First-principles data

formula, symmetry, system, theory, remark, result
Pd₂AlGa, P4/mmm, "m/n superlattice, m = 3, n = 3", DFT-HSE06, -, computed bandgap energy 0.00 eV
KSbSTe, P2₁/m, -, DFT (LDA), doubtful: it includes the strain energy of another functional's geometry, formation enthalpy -0.65 eV/atom
KNaNb₂O₆ (KNN), P4mm, "m/n superlattice, m = 1, n = 1", r²SCAN+rVV10, -, median optical transition energy 6.035 eV
cubic dititanium carbide, -, -, DFT (LDA), -, DOS near E_F (about ±0.4 eV) 0.550 states/eV per atom
CaYSe₂, P4/mmm, -, DFT-PBEsol, -, DOS near E_F (about ±0.4 eV) 0.309 states/eV per atom
TaNi, Pmma, -, DFT-HSE06, -, DOS near E_F (about ±0.4 eV) 0.706 states/eV per atom
SrPtSn₂Ge, I4mm, -, HSEsol, -, DOS near E_F (about ±0.4 eV) 0.235 states/eV per atom
AlGaS₂Te, Imm2, "m/n superlattice, m = 1, n = 1", DFT-r2SCAN, -, formation enthalpy -0.87 eV/atom